Calculated properties

tetragonal beryllium cadmium zinc telluride BeCdZn₂Te₄ in P-4m2, tetragonal | mBJ | hole mass (harmonic mean over directions) 0.349 m_e
monoclinic AuRb₄ICl₂ in P2/m, monoclinic | r2SCAN meta-GGA | hole mass (harmonic mean over directions) 2.075 m_e
monoclinic lutetium hafnium oxide Lu₂HfO₅ in C2/c, monoclinic | DFT (PBEsol) (remark: doubtful: two programs disagree under PBEsol) | hole mass (harmonic mean over directions) 1.264 m_e
triclinic SnGa₂Si₃O₁₁ in P1, triclinic | rVV10 (remark: doubtful) | hole mass (harmonic mean over directions) 6.654 m_e
tetragonal silver mercury aluminum telluride AgHg₂AlTe₄ in I-42m, tetragonal | OFR2 | hole mass (harmonic mean over directions) 0.102 m_e
cubic sodium tantalum fluoride NaTaF₆ in Fm-3m, cubic | SCAN (remark: doubtful) | hole mass (harmonic mean over directions) 5.234 m_e
monoclinic GaSc₃Se₄Te₂ in C2, monoclinic | HSE12s | hole mass (harmonic mean over directions) 0.243 m_e
Pb2CrSbO6 in C2/m | r2SCAN meta-GGA | hole mass (harmonic mean over directions) 1.581 m_e | shear modulus (Hill average) 78.85 GPa | Young's modulus (Hill average) 205.3 GPa | largest spin moment on one atom 2.567 μB | Poisson's ratio (Hill average) 0.302 | longitudinal speed of sound in a polycrystal 5.533 km/s
orthorhombic TiSiO₄ in Cmmm, orthorhombic | r2SCAN meta-GGA | hole mass (harmonic mean over directions) 1.738 m_e | shear modulus (Hill average) 160.9 GPa | Young's modulus (Hill average) 402.6 GPa | Poisson's ratio (Hill average) 0.251 | longitudinal speed of sound in a polycrystal 10.67 km/s
triclinic Ga₂MgSeSTe₂ in P1, triclinic | r2SCAN meta-GGA | hole mass (harmonic mean over directions) 0.371 m_e | highest zone-centre vibration of the computed cell 324.4 cm⁻¹ | energy of mixing from MgGa2S2Te2 and MgGa2Se2Te2 in the C2 structure 0.711 meV/atom
rhombohedral Mg₃Sb₂O₈ in R-3m, rhombohedral | BLYP (remark: doubtful) | hole mass (harmonic mean over directions) 0.938 m_e
orthorhombic lithium gold oxide LiAuO₂ in Cmcm, orthorhombic | revTPSS (remark: doubtful) | hole mass (harmonic mean over directions) 1.902 m_e
monoclinic cadmium beryllium selenide CdBeSe₂ in Cm, monoclinic | r2SCAN meta-GGA | hole mass (harmonic mean over directions) 0.376 m_e | shear modulus (Hill average) 28.46 GPa | Young's modulus (Hill average) 74.25 GPa | Poisson's ratio (Hill average) 0.305 | longitudinal speed of sound in a polycrystal 4.418 km/s
monoclinic Ba₅S₄Se in C2/m, monoclinic | r2SCAN meta-GGA | hole mass (harmonic mean over directions) 0.628 m_e
hexagonal LaFI₂ in P6₃/mmc, hexagonal | PBEsol+D3 | hole mass (harmonic mean over directions) 0.664 m_e | shear modulus (Hill average) 17.97 GPa | Young's modulus (Hill average) 45.45 GPa | elastic constant C11 89.09 GPa | elastic constant C12 37.28 GPa
monoclinic cadmium lead selenide CdPbSe₂ in C2/m, monoclinic | rev-vdW-DF2 | hole mass (harmonic mean over directions) 0.327 m_e | highest zone-centre vibration of the computed cell 151.9 cm⁻¹
CdSiCl6 in R-3 | SG4 | hole mass (harmonic mean over directions) 1.811 m_e | shear modulus (Hill average) 16.25 GPa | Young's modulus (Hill average) 40.85 GPa | elastic constant C11 43.66 GPa | elastic constant C12 11.74 GPa
CdHgZn2S4 in I-42m | r2SCAN+D3(BJ) | hole mass (harmonic mean over directions) 0.328 m_e
rhombohedral Cd₂Mg₂S₃Se in R3m, rhombohedral | r2SCAN meta-GGA | hole mass (harmonic mean over directions) 0.488 m_e
rhombohedral Zn₂Mg₃S₃Se₂ in R3m, rhombohedral | r2SCAN+D3(BJ)-ATM | hole mass (harmonic mean over directions) 0.479 m_e
YIn2AlN4 in Cmmm | TASK (remark: doubtful) | hole mass (harmonic mean over directions) 0.455 m_e
HfSnPtS6 in P3m1 | DFT-LDA | hole mass (harmonic mean over directions) 1.300 m_e
monoclinic cesium gold oxide CsAuO₂ in C2/m, monoclinic | DFT (PBEsol) | hole mass (harmonic mean over directions) 1.300 m_e
CuAu-ordered CuInS2 in P-4m2 | r2SCAN meta-GGA | hole mass (harmonic mean over directions) 0.224 m_e; vs experimental value: CuInS2 (roquesite, I-42d): hole mass 1.3 m_e (Hall effect)
RbAuSeSO8 in P1 | r2SCAN meta-GGA | hole mass (harmonic mean over directions) 2.737 m_e | highest zone-centre vibration of the computed cell 1298 cm⁻¹ | energy of mixing from RbAuS2O8 and RbAuSe2O8 in the P-1 structure 1.696 meV/atom
cubic barium gold phosphide Ba₂AuP in Fm-3m, cubic | WC | hole mass (harmonic mean over directions) 0.234 m_e
trigonal SnSrSeO₆ in P312, trigonal | PBEsol+D3(BJ) (remark: doubtful) | hole mass (harmonic mean over directions) 4.044 m_e
triclinic Al₂Te₂S in P1, triclinic | r2SCAN+D3(BJ) (remark: doubtful) | hole mass (harmonic mean over directions) 0.792 m_e
rhombohedral CaGeIn₄O₈ in R3m, rhombohedral | TM | hole mass (harmonic mean over directions) 2.323 m_e
tetragonal Cs₂TeF₄Cl₂ in I4/mmm, tetragonal | optB88-vdW | hole mass (harmonic mean over directions) 2.121 m_e
cubic Li-Ti-Pd-Al compound LiTiPdAl in F-43m, cubic | DFT (PBEsol) | hole mass (harmonic mean over directions) 1.182 m_e | shear modulus (Hill average) 77.41 GPa | Young's modulus (Hill average) 192.8 GPa | elastic constant C11 184.5 GPa | elastic constant C12 97.05 GPa
CsLaS2 in P63/mmc | PBEsol+SOC | hole mass (harmonic mean over directions) 1.131 m_e